First-principles data

crystal, symmetry, system, functional, remark, result
4H-silicon carbide, -, "Ca substituting for Si (CaSi), quasi-cubic Si site, spin moment 1 μB in charge state +1 and 2 μB in charge state 0", HSE06, "the spin is unsure; may be a broken-symmetry spin state; such barriers missed their lab check, and real ones can be far lower", "ΔEb for h⁺ capture (Marcus), initial charge state 0 0.05 eV"
beta-gallium(III) oxide, -, "missing Ga atom (VGa), 4-fold O-coordinated Ga site, mean distance 1.84 Å, total magnetic moment 2 μB for q = -1 and 1 μB for q = -2, metastable configuration for q = -1", HISS, "one charge is never the lowest (negative U); the host also self-traps holes; such barriers missed their lab check, and real ones can be far lower", "ΔEb for h⁺ capture (Marcus), initial charge state -2 0.07 eV"
beta-silicon nitride, "P6_3/m, #176", "N antisite on the Si site (NSi), M_tot = 1 μ_B at q = 0, M_tot = 0 μ_B at q = -1, metastable state at q = -1", HISS, "such barriers missed their lab check, and real ones can be far lower", "ΔEb for h⁺ capture (Marcus), initial charge state -1 1.34 eV"
alpha-quartz silica, "P3_221, #154", "missing O atom adjacent to B substituting for Si (VO–BSi), M_tot = 0 μ_B at q = +1, M_tot = 1 μ_B at q = 0, metastable state at q = 0", HISS, "other motions may carry the capture; one vibration describes it poorly; from an extrapolated curve; such barriers missed their lab check, and real ones can be far lower", "ΔEb for h⁺ capture (Marcus), initial charge state 0 0.41 eV"
monoclinic hafnia, -, "C in an interstitial position (C(i)), M_tot = 1 μ_B at q = -1, M_tot = 0 μ_B at q = -2, metastable state at q = -1", HISS, "one charge is never the lowest (negative U); the host also self-traps holes; such barriers missed their lab check, and real ones can be far lower", "ΔEb for h⁺ capture (Marcus), initial charge state -2 1.60 eV"
wurtzite GaN, P63mc, "vacancy of Ga, net spin 2 μB at charge -1 and 1 μB at charge -2", HISS, "such barriers missed their lab check, and real ones can be far lower", "Marcus electron-capture barrier, q = -1 0.41 eV; ΔEb for h⁺ capture (Marcus), initial charge state -2 0.84 eV"
diamond cubic silicon, -, "F in an interstitial position adjacent to substitutional Au (F(i)–Au(Si)), overall spin moment 1 μB when the defect charge is +1, 2 μB when it is 0", HISS, "it has rearranged away from the named sites; the spin is unsure; such barriers missed their lab check, and real ones can be far lower", "Marcus electron-capture barrier, q = +1 1.38 eV; ΔEb for h⁺ capture (Marcus), initial charge state 0 0.29 eV"
m-zirconium dioxide, -, "Te substituting for O (TeO), 4-coordinate O site, mean O–Zr bond length 2.21 Å, spin-only moments 0 μB (charge +4) and 1 μB (charge +3)", HSE06, "it has rearranged away from the named sites; one charge is never the lowest (negative U); an unsure charge correction; such barriers missed their lab check, and real ones can be far lower", "Marcus electron-capture barrier, q = +4 0.11 eV"
zincblende Si0.5Ge0.5, -, "Mn substituting for Si (MnSi), atomically ordered alloy, net magnetization 3 μB/cell (q = 0), 4 μB/cell (q = -1)", HSE06, "may be a broken-symmetry spin state; such barriers missed their lab check, and real ones can be far lower", "Marcus electron-capture barrier, q = 0 1.27 eV; ΔEb for h⁺ capture (Marcus), initial charge state -1 0.29 eV"